Simulation summary

At the r2SCAN+rVV10 level, GaSnTaS5 (P1) (remark: the magnetic order is undecided) shows a magnetic moment of 0.01 μ_B/atom.
At the r²SCAN level, Cd3Be2O5 (P-421m) shows a magnetic moment of 0.00 μ_B/atom.
According to PBEsol, La$_2$FeGe$_4$ (Amm2) (remark: the magnetic order is undecided) has a magnetic moment of 0.25 μ_B/atom.
According to r2SCAN+U, NaCr$_2$OF$_5$ (Pmc2$_1$) has a magnetic moment of 0.00 μ_B/atom.
At the r2SCAN+rVV10 level, VOSe (C2/m) (remark: the magnetic order is undecided) shows a magnetic moment of 0.33 μ_B/atom.
According to r²SCAN, HfTi7MnB18 (C2) has a magnetic moment of 0.13 μ_B/atom.
According to r2SCANh, Cs$_2$AuI (Fm$\bar{3}$m) has a magnetic moment of 0.00 μ_B/atom.
According to r2SCAN+rVV10, Fr$_2$RaSrBi$_2$ (P$\bar{4}$m2) has a magnetic moment of 0.00 μ_B/atom.